First-principles data

Q: What does G0W0@ωB97X-D3(BJ)//ωB97X-D3(BJ) give for gaseous Co(tBu-dad) (name: (1,4-di-tert-butyl-1,4-diazabutadiene)cobalt) (remark: not checked against measurements; a ground state's spin is unsure)?
A: The negative of the energy of occupied level 13 relative to vacuum, counted from the highest, degenerate levels grouped is 10.7 eV, the negative of the energy of occupied level 14 relative to vacuum, counted from the highest, degenerate levels grouped is 10.8 eV, the negative of the energy of occupied level 15 relative to vacuum, counted from the highest, degenerate levels grouped is 11.4 eV, the negative of the energy of occupied level 16 relative to vacuum, counted from the highest, degenerate levels grouped is 11.7 eV, the negative of the energy of occupied level 17 relative to vacuum, counted from the highest, degenerate levels grouped is 12.0 eV and the negative of the energy of occupied level 18 relative to vacuum, counted from the highest, degenerate levels grouped is 12.0 eV.

Q: What does B3LYP-D4/C-PCM give for the third intermediate in the aqueous cleavage of the Ge-N bond of GeF3-NH2 (a cluster model of the oxidised surface of a nitride of Ge) by OH⁻ (3 further explicit waters, etchant at 1 mol/L, associative path; at this point: adduct)?
A: The germanium–nitrogen separation along the bond to the leaving group is 2.061 Å.

Q: What does BEEF-vdW on rescaled rev-vdW-DF2 geometries give for H penetration into Pt(111) (H overlayer of areal density 10.6 nm⁻² (5 atoms per cell), most weakly held atom penetrating from its optimal site no more than 2.15 Å beneath the surface to its optimal site 2.15 to 4.3 Å beneath it, remainder left adsorbed) (remark: not checked against measurements)?
A: The overall activation barrier Ea (not ZPE-corrected) is 0.19 eV.

Q: What does HSE06 ΔSCF on r²SCAN geometries give for a metal with a share of the trapped electrons at an O vacancy holding one H (charge -1; with two electrons trapped on metals) in amorphous InGaZnO4 with a low mass density of 5.53 g cm⁻³ (remark: not checked against measurements; a learned potential made the glass; without the cell's charged background, about 0.2 eV higher per unit of positive charge; some sites may ionize in a larger cell; some sites aren't minima in HSE06; some sites include a lasting rearrangement of the glass; most sites are probably less stable than at charge +1)?
A: The average In 3d binding energy shift for 32 sites occupied by In, with respect to the In average in the defect-free film is -0.44 eV, the In 3d BE shift vs. the defect-free film's In mean (lowest of 32 In sites) is -1.35 eV, the ΔBE(In 3d) relative to the In mean in the defect-free film (max of 32 In sites) is 0.07 eV, the mean In 3d core-level binding-energy shift over the 12 sites bonded to 3 O (relative to the In mean in the defect-free film) is -0.40 eV, the mean In 3d core-level binding-energy shift over the 13 sites bonded to 4 O (relative to the In mean in the defect-free film) is -0.50 eV and the site-averaged indium 3d core-electron binding energy shift (ΔCEBE) for the 3 sites bonded to 4 oxygen and 1 hydrogen atoms, relative to the indium mean in the defect-free film is -0.52 eV.

Task: estimate the r2SCAN result for H_i point defect near the interface of a-ZrO2 on a-Al2O3 (depth of 1.6 Å in amorphous ZrO2 from interface 2, 1 O neighbor(s) in charge state +1, 2 Zr neighbor(s) in charge state -1, EF = E_VBM of a-ZrO2, referenced to molecular H2) (remark: one site in one model; its depth differs with its charge; not checked against measurements).
Answer: defect formation energy in charge state +1 -2.10 eV and defect formation energy in charge state -1 3.41 eV

Task: estimate the LAK on r²SCAN geometries result for an O atom (bonded to 3 Ga; 2.99 Å from the defect) at an O vacancy holding one H (charge -1; as H on metal; the missing O was bonded to 3 Ga; nearest metals Ga at 1.5 Å, Ga at 1.7 Å, Ga at 2.0 Å, Ga at 3.1 Å and Ga at 3.3 Å) in amorphous Ga2O3 (remark: such values missed their lab check; a learned potential made the glass; metals trap two of the electrons).
Answer: C_Q (e²qQ/h) of ¹⁷O 5.08 MHz

Q: What does HSE06 give for La on Zr's site next to Sc on Zr's site in monoclinic ZrO2 (P21/c) (charge -1, spin 1/2, about C1 symmetry, nucleus: Zr with 7 O at 2.06 to 2.23 Å, 3.11 Å from the atom with the most spin) (remark: this charge is never the stable one)?
A: The ⁹¹Zr quadrupole coupling constant CQ is -19.6 MHz, the electric field gradient asymmetry parameter is 0.62, the net unpaired spin inside the atomic Voronoi polyhedron is -0.006 electrons, the s contribution to the site's PAW-sphere spin magnetisation is -0.001 electrons and the d-orbital spin population in the atom's PAW sphere is -0.004 electrons.

Task: estimate the rev-vdW-DF2 result for Si-terminated Mo3Si(110) with one Mo atom 1.5 Å below the surface replaced by Sc (remark: this method missed its lab check on pure metals).
Answer: Sc_Mo defect formation energy with chemical potentials from solid Sc and solid Mo -0.12 eV and ΔE_seg (this site minus the equivalent site at 4.1 Å depth) -0.01 eV

Q: What does harmonic transition-state theory on rev-vdW-DF2 give for the reaction Cu(Cp)* + O* → Cu(cyclo[CCHCHCHCH])* + OH* on Cu(111) (remark: this method missed its lab check on barriers; an adsorbate's ring lies on the surface, and has nearly left its metal)?
A: The base-10 logarithm of the per-site reverse rate constant in s⁻¹ at 300 °C and unit coverages is 6.1.

Q: What does rev-vdW-DF2 give for an ordered monolayer of the amine C6H7N (R-NH2 → RNH2*, R = phenyl) on bare (111)-oriented iridium surface (remark: not checked against measurements; a thicker slab probably binds a little more strongly; a small difference, which magnifies errors; at one density or more, not every molecule is bonded to the surface)?
A: The incremental reaction energy per added molecule (3.93 → 4.49 nm⁻², negative if exothermic) is -0.5 eV and the incremental reaction energy per added molecule (4.49 → 5.24 nm⁻², negative if exothermic) is -0.1 eV.

Q: What does r²SCAN on r²SCAN+rVV10 geometries give for one NO molecule in BPSG (Si28B6P4O75 model, Si:B:P = 14:3:2) (at one cell's bottleneck, in a ring of 7 Si, 1 B, 1 P and 9 O atoms, centred 2.21 Å from the nearest atom of the undisturbed glass, closest contact N to B 2.52 Å) (remark: not checked against measurements; the glass is a bond-switching model; the search can miss sites where the gas takes an electron or reacts)?
A: The permeation activation energy EP (maximum along the most favorable pathway through the glass, measured from the free gas) is 0.65 eV and the bottleneck energy of the easiest diffusion path through the glass, relative to the most stable site is 0.76 eV.

Q: What does r²SCAN with semicore states give for an O atom (bonded to 1 In, 1 Ga and 2 Zn at 1.92 to 2.17 Å) in a-InGaZnO (In:Ga:Zn = 1:3:6) (quenched sample no. 8, free of defects) (remark: such values missed their lab check; a learned potential made the glass)?
A: The C_Q (e²qQ/h) of ¹⁷O is -2.00 MHz.

Q: What does DD-PBE0 on HSE06 geometries give for Se on O's site in bixbyite In2O3 (Ia-3) (charge +1, spin 1/2, about C1 symmetry, nucleus: O with 4 In at 2.22 to 2.49 Å and 1 Se at 2.36 Å, 2.36 Å from the atom with the most spin) (remark: this charge is never the stable one)?
A: The ¹⁷O A_iso is -112 MHz, the A_dip(¹⁷O) (A∥ = A_iso + 2A_dip) is -57.3 MHz, the ¹⁷O NQCC is -4.86 MHz and the net unpaired spin inside the atomic Voronoi polyhedron is 0.353 electrons.

Task: estimate the PBEsol result for the band of the N-C stretch of CH3 bonded to N (mixed with the N-C stretch of CH2 bonded to two Mo and N; one mode per cell) at the reacting site after the step NMe2* → MeN=CH2* + H* (earlier: NMe2 is adsorbed alone) on Mo(110) with no preadsorbed species (simulation cell of 1.1 nm²) (remark: not checked against measurements; the product may have lower forms).
Answer: infrared intensity I⊥ (per cell, field perpendicular to the surface plane) 6.6 km/mol

Task: estimate the PBEsol on r²SCAN geometries result for the recoil ejection of HfCl from the surface of amorphous HfO2 with 6.7 OH per nm², then modified (OH replaced by Cl: 0.8 per nm²) (kick along the outward normal to the group HfCl as a whole, which has 6 Hf-O bonds to the surface and whose Hf lies 2.19 Å below the highest atom, 1.19 nm² cell at 0 K) (remark: not checked against measurements; a learned potential made the glass).
Answer: neutral HfCl removal energy at frozen geometry 20.64 eV

Q: What does r²SCAN+rVV10 give for the reaction OH* + MeOH → OMe* + H2O (surface group's replacement) on hydroxylated rutile SnO2(110) with 4.7 terminal OH and 4.7 bridging OH per nm² (surface supercell of 1.29 nm²) (remark: not checked against measurements; sensitive to the slab's thickness)?
A: The precursor-state adsorption energy before reaction (negative = bound) is -0.67 eV and the net reaction energy including product desorption, from separated reactants to separated products is 0.02 eV.

Q: What does rev-vdW-DF2//r²SCAN+rVV10 give for the ligand transfer F* + SnCl4 → Cl* + SnFCl3, which hands Cl to a top Si atom (originally bonded to 3 O and 1 F) on amorphous SiO2 surface with an F coverage of 4.1 nm⁻² (cell area 1.45 nm²) (remark: r2SCAN+rVV10 missed its lab check on barriers; one patch of a glass that a learned potential made; the surface is metastable, as it has a lower form)?
A: The activation energy Ea, referenced to the adsorbed state is 1.56 eV, the energy of the TS referenced to the separated reactants is 1.07 eV, the reverse barrier height referenced to the adsorbed products is 0.33 eV and the effective activation energy Ea,eff (largest uphill climb from any state to a later one, desorption included) is 1.56 eV.

Q: What does rev-vdW-DF2 give for the reaction Al(hfac)I2* → Al(hfac)I* + I* on Al/Cu-terminated θ-CuAl2(101) (hfac: hexafluoroacetylacetonate) (remark: this method puts whole depositions too far uphill)?
A: The ΔEr (each adsorbed species calculated separately) is -0.72 eV.

Task: estimate the RPBE//rev-vdW-DF2 result for the reaction Al(N(CH3)2)(Me-amd)* → Al(Me-amd)* + N(CH3)2* on Al-terminated Ni2Al3(10-11) (Me-amd: N,N'-dimethylacetamidinate) (remark: this method puts whole depositions too far uphill).
Answer: ΔEr (each adsorbed species calculated separately) 0.04 eV

Q: What does TASK on r²SCAN geometries give for ZnTe (F-43m) with N on 6.25% of the Te sites (1.1×10²¹ cm⁻³) (periodic array of neutral dopants, at the undoped r2SCAN+rVV10 lattice, no spin-orbit coupling) (remark: the same calculation in HSE06 missed its lab check)?
A: The optical bandgap increase with EF lowered rigidly in the undoped host bands to give the same hole count is 0.452 eV, the plasma effective mass of holes (undoped host, rigid bands, same carrier density) is 0.537 m_0 and the unscreened plasma energy of the undoped host in the rigid-band approximation at the same hole concentration is 1.69 eV.

Task: estimate the DD-PBE0 on HSE06 geometries result for a Fe atom occupying a Ga lattice site adjacent to a S atom occupying a N lattice site in wurtzite GaN (charge +1, spin 5/2, about C3v symmetry, nucleus: Ga with 4 N at 1.93 to 1.96 Å, 2.92 Å from the atom with the most spin, mean of 3 alike).
Answer: net unpaired spin inside the atomic Voronoi polyhedron 0.008 electrons

Task: estimate the r²SCAN+rVV10 result for the etch step (*Ge)(*GeCl)(*Si)SiCl + H(g) → Si-H-Ge, with the radical bridging the two atoms whose bond has parted (H• breaking the Si-Ge back bond, from the Si side) on Si0.5Ge0.5(100)-(2×1), with one Cl on each dimer atom (1.22 nm² cell) (remark: not checked against measurements; one random arrangement of the alloy; the product isn't quite the equation's).
Answer: reaction energy from the separated reactants to the product, at the best site found -0.99 eV

Task: estimate the rev-vdW-DF2 result for a 2-atom Co cluster on Si(100)-(2×1), with one OH and one H on each dimer, and every OH on the same side of the row (lowest form found, including any reaction with the surface) (remark: the same calculation in r2SCAN+rVV10 missed its lab check; an atom lies within the surface; it reacts with the surface, and a lower structure may well be missing).
Answer: formation energy per atom with respect to bulk metal 1.40 eV and Eb/n relative to isolated gas-phase atoms (positive = bound) 3.77 eV

Q: What does transition-state theory with Eckart tunneling on PBE0-D3(BJ)//ωB97X-D3(BJ) give for the gas-phase abstraction Ru(MeCp)2 + OH → Ru(cyclo[C(CH2)CHCHCHCH])(MeCp) + H2O (remark: not checked against measurements; overstated, as the saddle lies below the reactants)?
A: The log₁₀ of the second-order rate constant (cm³ molecule⁻¹ s⁻¹) in the infinite-pressure limit at 100 °C is -10.2, the log₁₀ of the second-order rate constant (cm³ molecule⁻¹ s⁻¹) in the infinite-pressure limit at 200 °C is -10.7, the log₁₀ of the second-order rate constant (cm³ molecule⁻¹ s⁻¹) in the infinite-pressure limit at 300 °C is -11.1 and the log₁₀ of the second-order rate constant (cm³ molecule⁻¹ s⁻¹) in the infinite-pressure limit at 400 °C is -11.3.

Task: estimate the rev-vdW-DF2 result for the elementary step *PH → *H + *P on the Al-terminated (100) surface of NiAl.
Answer: r(P···H) of the scissile bond in the transition structure 1.60 Å, rigid-slab imaginary frequency at the first-order saddle point, given as a positive number 57 cm-1, net Bader charge of the adsorbate at the transition state -1.53 e and zero-point energy correction to the forward activation energy -0.07 eV

Q: What does r2SCAN give for the 18 O atoms (those within 4 Å of the defect) at an O vacancy with one H 3.9 Å away (charge -1; as H on metal; the missing O was bonded to 1 Ga and 3 Zn; the metals nearest to the vacant site are Zn at 1.5 Å, Zn at 1.6 Å, Zn at 1.8 Å, Zn at 2.0 Å and Zn at 3.3 Å) in amorphous Ga-Zn oxide (Ga:Zn = 1:2) (remark: not checked against measurements; a learned potential made the glass; metals trap two of the electrons, and in HSE06 such forms are almost never as stable as charge +1; without the cell's charged background, about 0.2 eV higher per unit of positive charge)?
A: The mean initial-state ΔEB(O 1s) relative to the same atoms with no defect is 0.05 eV.

Q: What does r2SCAN give for a Ga atom (bonded to 5 O; to 4 O without the defect; 2.69 Å from the defect) at an O vacancy holding one H (charge +1; as H on metal; the missing O was bonded to 3 Ga; nearest metals Ga at 1.9 Å, Ga at 2.3 Å, Ga at 2.7 Å, Ga at 2.9 Å and Ga at 2.9 Å) in amorphous oxide of In and Ga in the atomic ratio 1:2 (remark: such values missed their lab check; a learned potential made the glass)?
A: The C_Q (e²qQ/h) of ⁷¹Ga is 20.4 MHz and the quadrupolar asymmetry parameter ηQ is 0.59.

Q: What does HSE06 on r²SCAN geometries give for an In atom (bonded to 4 O; to 5 O without the defect; 2.75 Å from the defect) at an O vacancy holding one H (charge +1; as H on metal; the missing O was bonded to 4 In; nearest metals In at 2.1 Å, In at 2.2 Å, In at 2.4 Å, In at 2.7 Å and Zn at 3.0 Å) in amorphous In-Ga-Zn oxide (In:Ga:Zn = 2:1:3) (remark: such values missed their lab check, which had only other elements; a learned potential made the glass)?
A: The C_Q (e²qQ/h) of ¹¹⁵In is -318 MHz.

Q: What does r2SCAN give for an added V atom in a-Ru50Zr50 (inserted into the largest voids, then relaxed, average over sites) (remark: not checked against measurements; a learned potential made the glass; some hops end in hardly any well)?
A: The solution energy at the transition state of the lowest-barrier hop (bulk V reference) is 1.37 eV.

Q: What does HSE06 on r²SCAN geometries give for an O atom (bonded to 3 In and 1 Zn; to 3 In without the defect; 3.66 Å from the defect) at interstitial H (charge -1; as H on metal; nearest metals In at 1.9 Å, In at 2.0 Å, Zn at 2.7 Å, Ga at 2.9 Å and In at 3.4 Å) in a-InGaZnO (In:Ga:Zn = 3:1:1) (remark: such values missed their lab check; a learned potential made the glass; usually not the lowest form at this charge; the sign means little, as η is near 1)?
A: The C_Q (e²qQ/h) of ¹⁷O is -4.31 MHz.

Task: estimate the TASK result for an O vacancy in the near-interface region of SiO2 on strained Si0.75Ge0.25(110) (matched to Si) (at a depth of 5.1 Å in amorphous SiO2 from interface 1, 2-fold coordinated by Si) (remark: one site in one model; the carrier is trapped on other atoms nearby; its rebonding leaves an atom further out short of a bond; the defect moves or rebonds away from this site; not converged with the cell's size; the same calculation in HSE06 missed its lab check).
Answer: effective correlation energy U_eff at charge state +1 -1.29 eV

Q: What does HISS give for interstitial O in amorphous In-Zn-O with an In/Zn atomic ratio of 1/1 (at a site where it rests at charge 0 as a peroxide ion, with O bonded to Zn at 1.99 Å, Zn at 2.16 Å, In at 2.21 Å, and O bonded to Zn at 2.12 Å, Zn at 2.19 Å, In at 2.30 Å, Fermi level at the conduction band minimum, against ½O2) (remark: a learned potential made the glass; not checked against measurements, and a related check on crystals missed; one site in one model; includes a lasting rearrangement of the glass)?
A: The formation energy in charge state -2 is -1.43 eV.